Formula; Space group; Case; Method; Remark; Surface energy [J/m^2]; observed
LuYO3; P6_3/mmc, No. 194; (11-20) slab, slab thickness = 7.3 Å; PBEsol; -; 1.27; -
chalcopyrite silver gallium sulfide; I-42d, No. 122; (110) slab, slab thickness = 7.9 Å; LDA; -; 0.55; -
wurtzite GaSb; P63mc; (10-10) surface, 11.2 Å film; PBEsol; -; 0.47; -
TiGe2; Immm; (010) surface, 5.3 Å film; optB86b-vdW; doubtful: it includes the strain energy of another functional's geometry; 1.59; -
diruthenium phosphide; Fm-3m, No. 225; (111) slab, slab thickness = 6.3 Å; vdW-DF; doubtful: it includes the strain energy of another functional's geometry; 1.62; -
LuYSe2F2; R-3m, No. 166; (11-20) slab, slab thickness = 8.1 Å; PET-MAD-S 1.6 (machine-learned potential); -; 0.77; -
tetrapalladium sulfide; P-42_1c, No. 114; (100) slab, slab thickness = 7.6 Å; MACE-MPA-0 (machine-learned potential); -; 1.27; -
SnCu2Ag; Cmcm, No. 63; (001) slab, slab thickness = 4.4 Å; PBEsol; -; 0.98; -
zincblende boron phosphide; -; (110) slab, slab thickness = 12.8 Å; r²SCAN+D3(BJ); doubtful: it includes the strain energy of another functional's geometry; 2.37; -
Sn2Ni3Ag2; C2/m, No. 12; (001) slab, slab thickness = 5.0 Å; PBEsol; -; 1.29; -
aluminum nitride; -; (10-10) slab, slab thickness = 10.8 Å; SevenNet-0 (machine-learned potential); -; 2.08; -
phenacite-type germanium nitride; -; (0001) slab, slab thickness = 6.2 Å; PBE; doubtful: it includes the strain energy of another functional's geometry; 1.90; -
AlWN2; P3m1, No. 156; (11-20) slab, slab thickness = 8.9 Å; PBEsol; -; 1.49; -
MoSi2-type Ti2Pd; I4/mmm; (110) surface, 6.6 Å film; LDA; doubtful: it includes the strain energy of another functional's geometry; 2.43; -
AlGaZn; R-3m, No. 166; (0001) slab, slab thickness = 20.6 Å; PBEsol; -; 0.70; -
MgCd2S3; P3m1, No. 156; (11-20) slab, slab thickness = 8.2 Å; optB86b-vdW; doubtful: it includes the strain energy of another functional's geometry; 0.60; -
tellurium; Pm-3m, No. 221; (001) slab, slab thickness = 19.2 Å; r²SCAN; doubtful: it includes the strain energy of another functional's geometry; 0.17; -
gallium phosphide; R-3m, No. 166; (0001) slab, slab thickness = 19.3 Å; rSCAN; doubtful: it includes the strain energy of another functional's geometry; 1.65; GaP (zinc-blende, F-43m): surface energy 1.9 J/m² ((110) face)
delafossite CoPdO2; -; (11-20) slab, slab thickness = 5.6 Å; LDA; -; 2.05; -
ordered MoAs0.5P0.5; Pmn2_1, No. 31; (100) slab, slab thickness = 9.9 Å; MACE-MPA-0 (machine-learned potential); -; 1.79; -
Rh3LiNa2O6; C2/m, No. 12; (010) slab, slab thickness = 9.4 Å; SevenNet-l3i5 (machine-learned potential); -; 1.31; -
ordered In0.5Ga0.5Sb0.5As0.5; R3m, No. 160; (11-20) slab, slab thickness = 4.3 Å; vdW-DF2; doubtful: it includes the strain energy of another functional's geometry; 0.32; -
BiZnK; P4/nmm, No. 129; (100) slab, slab thickness = 4.7 Å; rSCAN; doubtful: it includes the strain energy of another functional's geometry; 0.27; -
ordered Cd0.2Zn0.8Se; I-4m2, No. 119; (100) slab, slab thickness = 6.1 Å; PBEsol; -; 0.42; -